Calculated properties

monoclinic Bi₅Ir₂O₁₂ (#12), neutral O vacancy defect by r2SCAN -> change in total supercell magnetisation on introducing a vacancy 0.53 Bohr magnetons
tetragonal RaZn₂As₂ (#139) by HSE06 -> calculated band gap Eg 0.43 eV
orthorhombic Ca₃Cu₁₂NiO₁₆ (#42) by r2SCAN -> max. atomic moment 0.54 Bohr magnetons, μ_0M_s 0.00 T
trigonal Be₃B₇N₇Te₃ (#147) by r2SCAN -> density 3.52 g/cm^3, decomposition energy (negative if stable) 38 meV/atom, cohesive energy per atom 5.82 eV/atom
hexagonal LaRuInH₂ (#194) by r2SCAN -> atomic volume 16.0 Å3/atom
orthorhombic IrGe (#62) by r2SCAN -> lowest formation energy of an AB + BA antisite defect pair 2.89 eV
tetragonal ZnIn₂GeN₄ (#82) by r2SCAN -> heat of formation -0.18 eV/atom
orthorhombic KAlP₂ (#19), (001) face by r2SCAN -> IP 2.14 eV
AlRuO4 (Cmmm) by HSE06 -> calculated minimum direct band gap 0.69 eV
GdSb12As11Te36 (Cm) by HSE06 -> calculated band gap Eg 0.58 eV
trigonal Mo₅Ga (#164), (10-12) face by r2SCAN -> electron work function 3.98 eV
Bi2Se2S (R-3m) by r2SCAN -> density 6.91 g/cm^3, decomposition energy (negative if stable) -3 meV/atom, cohesive energy per atom 2.95 eV/atom
cubic W₂Be₃Si (#212), (311) face by r2SCAN -> surface energy σ 2.71 J/m^2
trigonal Ra₂BaTe₃ (#164) by HSE06 -> calculated minimum direct band gap 2.79 eV, calculated band gap with SOC 2.18 eV, density 5.83 g/cm^3, decomposition energy (negative if stable) 2 meV/atom
Cs2MgHg2Te4 (Ibam), (031) surface by r2SCAN (remark: perhaps lowered by a distortion) -> surface energy σ 0.15 J/m^2
orthorhombic Y₅Sb₄ (#64) by r2SCAN -> density 6.06 g/cm^3, decomposition energy (negative if stable) 45 meV/atom, cohesive energy per atom 4.64 eV/atom, density of states at the Fermi energy 0.57 per eV per atom
orthorhombic RbY₄Ge₅ (#63) by PBEsol -> net magnetization 0.00 Bohr magnetons per atom
rhombohedral La₂O₃ (#166) by r2SCAN -> heat of formation -3.65 eV/atom [measured: La2O3 (P-3m1): formation enthalpy -1790 kJ/mol (298 K)]
hexagonal Ca₂BiI (#194) by r2SCAN+rVV10 -> calculated minimum direct band gap 1.55 eV
monoclinic PrCoSn₂ (#11) by r2SCAN -> density 7.78 g/cm^3, decomposition energy (negative if stable) 42 meV/atom, density of states at the Fermi energy 0.23 per eV per atom
trigonal Th₂Rh₁₂As₇ (#147), (10-11) face by r2SCAN -> electron work function 3.91 eV
nickelphosphide (Ni₃P) by r2SCAN -> heat of formation -0.43 eV/atom [measured: formation enthalpy -200.2 kJ/mol (298 K, relative to white phosphorus)]
orthorhombic K₃WO₅ (#36) by r2SCAN+U (remark: the magnetic order is undecided) -> net magnetization 0.11 Bohr magnetons per atom
monoclinic KBa₄GaAs₂Te₃ (#14), (001) face by r2SCAN+rVV10 -> surface energy σ 0.46 J/m^2